Formula, Case, Theory, Remark, Result
otherwise pristine AlN(11-20) surface, "reaction N2H4(g) + H* → N2H3* + H2(g) (exchange with a surface group; the molecule's H atom bonds to the surface group's H atom, and the rest of the molecule stays on the surface) at a surface Al atom, A_cell = 1.07 nm²", transition-state theory on r2SCAN+rVV10, not checked against measurements; the barrier may be largely the molecule's release from another site, "log10 of the barrier-crossing rate in s⁻¹ per vacant site from the gas phase at 1600 °C and 1 Torr 4.5; log10 k for the surface reaction of the adsorbed reactant (k in s⁻¹, 1100 °C) 8.9; log10 k for the surface reaction of the adsorbed reactant (k in s⁻¹, 1350 °C) 9.7; log10 k for the surface reaction of the adsorbed reactant (k in s⁻¹, 1600 °C) 10.3"
(101) α-cristobalite SiO₂ bearing 4.9 NH₂ groups per nm², "etch step (*O)3Si(NH2) + HCl(g) → (*O)3SiCl + NH3(g) (HCl replacing NH2), A_cell = 1.63 nm²", transition-state theory on RPBE//r2SCAN+rVV10, "r2SCAN+rVV10 missed its lab check on barriers; a higher saddle may lie on the way; a lower path may exist; the saddle covers only a later part of the step; the surface is metastable, as it has a lower form", log₁₀ of the barrier-crossing rate (s⁻¹ per free site) from the gas phase at 25 °C and 1 Torr -16.4; log₁₀ of the barrier-crossing rate (s⁻¹ per free site) from the gas phase at 250 °C and 1 Torr -8.2; log₁₀ of the barrier-crossing rate (s⁻¹ per free site) from the gas phase at 600 °C and 1 Torr -3.8
clean InAs(001)-(2×4)β2, "reaction AsH3(g) → AsH2* + H* (dissociative adsorption; AsH2 goes to the In atom and H to the As atom) at a threefold atom at the trench's edge and the dimer atom that it bears (bare In and bare As), in-plane supercell area 2.96 nm²", transition-state theory on r2SCAN+rVV10, this method missed its lab check on barriers, "log10 r (r in s⁻¹ per free site), from the gas phase at 1 Torr and 400 °C -0.9; log10 r (r in s⁻¹ per free site), from the gas phase at 1 Torr and 550 °C -0.2; log10 r (r in s⁻¹ per free site), from the gas phase at 1 Torr and 700 °C 0.3; log10 k (s⁻¹) for barrier crossing from the adsorbed state, 400 °C 5.1; log10 k (s⁻¹) for barrier crossing from the adsorbed state, 550 °C 6.4; log10 k (s⁻¹) for barrier crossing from the adsorbed state, 700 °C 7.2"
clean adatom-covered Ge(111)-(2×2) surface, "reaction GeH3CH3(g) → GeH2CH3* + H* (dissociative adsorption; GeH2CH3 goes to the Ge rest atom and H to the Ge adatom) at an adatom and the nearest rest atom (bare Ge and bare Ge), in-plane supercell area 1.66 nm²", transition-state theory on HSE06-D3(BJ)//r2SCAN+rVV10, r2SCAN+rVV10 missed its lab check on barriers; a lower path may exist, "log10 r (r in s⁻¹ per free site), from the gas phase at 1 Torr and 300 °C -1.7; log10 r (r in s⁻¹ per free site), from the gas phase at 1 Torr and 400 °C -1.3; log10 r (r in s⁻¹ per free site), from the gas phase at 1 Torr and 500 °C -0.9; log10 k (s⁻¹) for barrier crossing from the adsorbed state, 300 °C 4.6; log10 k (s⁻¹) for barrier crossing from the adsorbed state, 400 °C 5.5; log10 k (s⁻¹) for barrier crossing from the adsorbed state, 500 °C 6.2"
"Si(100)-(2×1), with one Cl on each dimer atom", "etch step (*Si)2(*SiCl)SiCl + CF3(g) → (*Si)(*SiCl)SiCl(CF3) + *Si• (CF3• breaking the Si-Si back bond), 1.18 nm² cell", transition-state theory on RPBE//r2SCAN+rVV10, r2SCAN+rVV10 missed its lab check on barriers; a higher saddle may lie on the way; a lower path may exist; semilocal DFT tends to lower or remove radicals' barriers, log₁₀ of the barrier-crossing rate (s⁻¹ per free site) from the gas phase at 25 °C and 1 Torr -30.9; log₁₀ of the barrier-crossing rate (s⁻¹ per free site) from the gas phase at 250 °C and 1 Torr -17.2; log₁₀ of the barrier-crossing rate (s⁻¹ per free site) from the gas phase at 600 °C and 1 Torr -9.7
a-Si₃N₄ surface at coverages of 4.3 nm⁻² for NH₂ and 4.3 nm⁻² for NH, "etch step (*N)2(*NH)SiF + HF(g) → (*N)(*NH)SiF2 + *NH (HF breaking the Si-N back bond (to *N)), at the silicon atom that originally has one 1.61 Å Si-F bond and 1.70, 1.78 and 1.82 Å Si-N bonds, losing the 1.78 Å bond, 1.16 nm² per cell", transition-state theory on HSE06-D3(BJ)//r2SCAN+rVV10, "r2SCAN+rVV10 missed its lab check on barriers; a higher saddle may lie on the way; its edge-sharing tetrahedra may be unusually reactive; one patch of a glass that a learned potential made; one site of one small amorphous model; the surface is metastable, as it has a lower form", log₁₀ of the barrier-crossing rate (s⁻¹ per free site) from the gas phase at 250 °C and 1 Torr -5.7; log₁₀ of the barrier-crossing rate (s⁻¹ per free site) from the gas phase at 600 °C and 1 Torr -2.6
H-covered GaN(000-1), "reaction InCH3(g) + H* → InH(CH3)* (insertion in a surface bond) at a surface N atom, H on three top atoms in four, 1.05 nm² cell", transition-state theory on rev-vdW-DF2//r2SCAN+rVV10, not checked against measurements, "log10 r (r in s⁻¹ per free site), from the gas phase at 1 Torr and 700 °C 0.2; log10 r (r in s⁻¹ per free site), from the gas phase at 1 Torr and 900 °C 0.7; log10 r (r in s⁻¹ per free site), from the gas phase at 1 Torr and 1100 °C 1.0; log10 k (s⁻¹) for barrier crossing from the adsorbed state, 700 °C 6.0; log10 k (s⁻¹) for barrier crossing from the adsorbed state, 900 °C 7.3; log10 k (s⁻¹) for barrier crossing from the adsorbed state, 1100 °C 8.2"
otherwise clean (110)-oriented InSb surface, "reaction PH3(g) + CH3* → PH2* + CH4(g) (exchange with a surface group; the molecule's H atom bonds to the surface group's C atom, and the rest of the molecule stays on the surface) at a surface In atom, neighbouring Sb atom carrying H, lateral cell area 1.80 nm²", transition-state theory on HSE06-D3(BJ)//r2SCAN+rVV10, not checked against measurements, "log10 r (r in s⁻¹ per free site), from the gas phase at 1 Torr and 300 °C -1.5; log10 r (r in s⁻¹ per free site), from the gas phase at 1 Torr and 400 °C -1.1; log10 r (r in s⁻¹ per free site), from the gas phase at 1 Torr and 500 °C -0.7; log10 k (s⁻¹) for barrier crossing from the adsorbed state, 300 °C 1.7; log10 k (s⁻¹) for barrier crossing from the adsorbed state, 400 °C 3.1; log10 k (s⁻¹) for barrier crossing from the adsorbed state, 500 °C 4.2"